* α-Al2O3, Ag-on-Al substitution, charge 0, spin 1, about C3 symmetry, nucleus: O with 4 Al at 1.85 to 1.97 Å, 4.73 Å from the atom with the most spin, mean of 3 alike: HSE06 isotropic hyperfine interaction with the oxygen-17 nucleus -1.55 MHz, A_dip(¹⁷O) (A∥ = A_iso + 2A_dip) -1.03 MHz, quadrupolar coupling constant χ of oxygen-17 2.51 MHz, asymmetry of the EFG tensor 0.49, net unpaired spin inside the atomic Voronoi polyhedron 0.011 electrons, l = 1 component of the spin population in the atom's PAW sphere 0.009 electrons
* ordered Hf0.5Zr0.5O2 in Pc, H interstitial next to an Y-on-Hf substitution, polar orthorhombic phase, Hf and Zr in alternate (001) planes, charge -1, spin 1/2, about C1 symmetry, nucleus: O with 1 H at 1.02 Å, 1 Hf at 2.11 Å, 1 Zr at 2.24 Å and 1 Y at 2.38 Å, 3.44 Å from the atom with the most spin: PBEsol on HSE06 geometries (remark: this charge is never the stable one) isotropic hyperfine interaction with the oxygen-17 nucleus -77.6 MHz, A_dip(¹⁷O) (A∥ = A_iso + 2A_dip) -9.86 MHz, quadrupolar coupling constant χ of oxygen-17 -5.90 MHz, net unpaired spin inside the atomic Voronoi polyhedron 0.063 electrons
* polar orthorhombic HfO2 in Pca2_1, Ti-on-Hf substitution, charge -1, spin 1/2, about C1 symmetry, nucleus: O with 1 Ti at 2.12 Å and 3 Hf at 2.12 to 2.22 Å, 2.12 Å from the atom with the most spin: PBEsol on HSE06 geometries (remark: the electron may be partly the host's own) isotropic hyperfine interaction with the oxygen-17 nucleus 2.95 MHz, A_dip(¹⁷O) (A∥ = A_iso + 2A_dip) -1.45 MHz, quadrupolar coupling constant χ of oxygen-17 -1.14 MHz, net unpaired spin inside the atomic Voronoi polyhedron 0.012 electrons
* hexagonal La2O3 in P-3m1, Hf on La's site next to a vacancy of La, charge +1, spin 1/2, about C1 symmetry, nucleus: O with 1 O at 1.33 Å and 2 La at 2.63 to 2.79 Å, part of the defect and with the most spin: DD-PBE0 on HSE06 geometries (remark: a lower, rearranged state exists) isotropic hyperfine interaction with the oxygen-17 nucleus -39.4 MHz, A_dip(¹⁷O) (A∥ = A_iso + 2A_dip) -96.2 MHz, quadrupolar coupling constant χ of oxygen-17 16.8 MHz, net unpaired spin inside the atomic Voronoi polyhedron 0.561 electrons
* wurtzite ZnO in P6_3mc, Li interstitial next to a Cu-on-Zn substitution, charge +1, spin 1/2, about C1 symmetry, nucleus: O with 1 Cu at 1.89 Å and 3 Zn at 1.98 to 2.04 Å, 1.89 Å from the atom with the most spin: PBEsol on HSE06 geometries isotropic hyperfine interaction with the oxygen-17 nucleus -15.7 MHz, A_dip(¹⁷O) (A∥ = A_iso + 2A_dip) -17.1 MHz, quadrupolar coupling constant χ of oxygen-17 -1.90 MHz, net unpaired spin inside the atomic Voronoi polyhedron 0.105 electrons
* m-ZrO2, Hf-on-Zr substitution next to a C-on-O substitution, charge +3, spin 1/2, on the O site with 3 Zr at a mean 2.09 Å, about C1 symmetry, nucleus: O with 3 Zr at 2.14 to 2.20 Å and 1 Hf at 2.30 Å, 2.54 Å from the atom with the most spin: PBEsol on HSE06 geometries isotropic hyperfine interaction with the oxygen-17 nucleus -11.1 MHz, A_dip(¹⁷O) (A∥ = A_iso + 2A_dip) -3.07 MHz, quadrupolar coupling constant χ of oxygen-17 -0.99 MHz, net unpaired spin inside the atomic Voronoi polyhedron 0.025 electrons
* β-Ga2O3, Si-on-Ga substitution next to a Li-on-Ga substitution, charge +1, spin 1, on the Ga site with 4 O at a mean 1.84 Å and the Ga site with 4 O at a mean 1.84 Å, about C1 symmetry, nucleus: O with 2 Ga at 1.90 to 2.01 Å and 1 Li at 1.95 Å, 2.95 Å from the atom with the most spin: HSE06 isotropic hyperfine interaction with the oxygen-17 nucleus -30.0 MHz, A_dip(¹⁷O) (A∥ = A_iso + 2A_dip) -63.3 MHz, quadrupolar coupling constant χ of oxygen-17 -12.4 MHz, asymmetry of the EFG tensor 0.49, net unpaired spin inside the atomic Voronoi polyhedron 0.832 electrons, s-orbital spin population in the atom's PAW sphere 0.013 electrons
* MgO in Fm-3m, Co on Mg's site, charge 0, spin 3/2, about D2h symmetry, nucleus: O with 5 Mg at 2.08 to 2.10 Å and 1 Co at 2.13 Å, 2.13 Å from the atom with the most spin, mean of 4 alike: HSE06 isotropic hyperfine interaction with the oxygen-17 nucleus -11.9 MHz, A_dip(¹⁷O) (A∥ = A_iso + 2A_dip) -2.78 MHz, quadrupolar coupling constant χ of oxygen-17 -1.14 MHz, asymmetry of the EFG tensor 0.22, net unpaired spin inside the atomic Voronoi polyhedron 0.042 electrons, s-orbital spin population in the atom's PAW sphere 0.004 electrons
* zircon-type HfSiO4, Cu-on-Hf substitution, charge +1, spin 2, about C1 symmetry, nucleus: O with 1 Si at 1.67 Å and 1 Hf at 2.15 Å, 2.94 Å from the atom with the most spin: PBEsol on HSE06 geometries (remark: a lower, rearranged state exists) isotropic hyperfine interaction with the oxygen-17 nucleus -6.02 MHz, A_dip(¹⁷O) (A∥ = A_iso + 2A_dip) -18.8 MHz, quadrupolar coupling constant χ of oxygen-17 -6.83 MHz, net unpaired spin inside the atomic Voronoi polyhedron 0.540 electrons
* rutile TiO2 in P4_2/mnm, Hg-on-Ti substitution, charge -1, spin 1/2, about Ci symmetry, nucleus: O with 2 Ti at 1.89 to 1.90 Å and 1 Hg at 2.11 Å, 2.11 Å from the atom with the most spin, mean of 2 alike: r²SCAN on HSE06 geometries (remark: this charge is never the stable one; in a test radical the isotropic part was over 25% off the all-electron value) isotropic hyperfine interaction with the oxygen-17 nucleus -37.2 MHz, A_dip(¹⁷O) (A∥ = A_iso + 2A_dip) -11.8 MHz
* α-quartz SiO2 in P3_221, K interstitial next to a C-on-O substitution, charge +1, spin 1, about C1 symmetry, nucleus: O with 2 Si at 1.61 to 1.62 Å, 2.71 Å from the atom with the most spin: PBEsol on HSE06 geometries isotropic hyperfine interaction with the oxygen-17 nucleus -8.21 MHz, A_dip(¹⁷O) (A∥ = A_iso + 2A_dip) -3.68 MHz, quadrupolar coupling constant χ of oxygen-17 -5.11 MHz, net unpaired spin inside the atomic Voronoi polyhedron 0.053 electrons
* zircon-type ZrSiO4, silicon–oxygen divacancy, charge -1, spin 1/2, about C1 symmetry, nucleus: O with 2 Zr at 2.07 to 2.15 Å and 1 O at 2.23 Å, with the most spin: DD-PBE0 on HSE06 geometries (remark: this charge is never the stable one) isotropic hyperfine interaction with the oxygen-17 nucleus -58.9 MHz, A_dip(¹⁷O) (A∥ = A_iso + 2A_dip) -130 MHz, quadrupolar coupling constant χ of oxygen-17 -14.9 MHz, net unpaired spin inside the atomic Voronoi polyhedron 0.878 electrons
* bixbyite Y2O3, Cu-on-Y substitution, charge +2, spin 1, on the Y site with 6 O at a mean 2.28 Å, about C1 symmetry, nucleus: O with 4 Y at 2.24 to 2.33 Å, 2.8 Å from the atom with the most spin: PBEsol on HSE06 geometries (remark: a lower, rearranged state exists) isotropic hyperfine interaction with the oxygen-17 nucleus -1.97 MHz, A_dip(¹⁷O) (A∥ = A_iso + 2A_dip) -7.10 MHz, quadrupolar coupling constant χ of oxygen-17 -1.74 MHz, net unpaired spin inside the atomic Voronoi polyhedron 0.092 electrons
* rutile GeO2, O vacancy next to an As-on-Ge substitution, charge 0, spin 1/2, about Cs symmetry, nucleus: O with 2 Ge at 1.82 to 1.86 Å and 1 As at 1.99 Å, 4.59 Å from the atom with the most spin: PBEsol on HSE06 geometries (remark: this charge is never the stable one) isotropic hyperfine interaction with the oxygen-17 nucleus -28.8 MHz, A_dip(¹⁷O) (A∥ = A_iso + 2A_dip) -6.91 MHz, quadrupolar coupling constant χ of oxygen-17 7.09 MHz, net unpaired spin inside the atomic Voronoi polyhedron 0.043 electrons
* c-In2O3, Ir-on-In substitution, charge +1, spin 1/2, on the In site with 6 O at a mean 2.18 Å, about Ci symmetry, nucleus: O with 1 Ir at 2.01 Å and 3 In at 2.21 to 2.29 Å, 2.01 Å from the atom with the most spin, mean of 2 alike: HSE06 isotropic hyperfine interaction with the oxygen-17 nucleus -2.29 MHz, A_dip(¹⁷O) (A∥ = A_iso + 2A_dip) -7.31 MHz, quadrupolar coupling constant χ of oxygen-17 -4.28 MHz, asymmetry of the EFG tensor 0.68, net unpaired spin inside the atomic Voronoi polyhedron 0.043 electrons, l = 1 component of the spin population in the atom's PAW sphere 0.024 electrons
* cassiterite (SnO2), Au-on-Sn substitution, charge 0, spin 1/2, about C2h symmetry, nucleus: O with 2 Sn at 2.01 to 2.02 Å and 1 Au at 2.20 Å, 2.2 Å from the atom with the most spin, mean of 2 alike: DD-PBE0 on HSE06 geometries isotropic hyperfine interaction with the oxygen-17 nucleus -103 MHz, A_dip(¹⁷O) (A∥ = A_iso + 2A_dip) -35.2 MHz, quadrupolar coupling constant χ of oxygen-17 7.81 MHz, net unpaired spin inside the atomic Voronoi polyhedron 0.215 electrons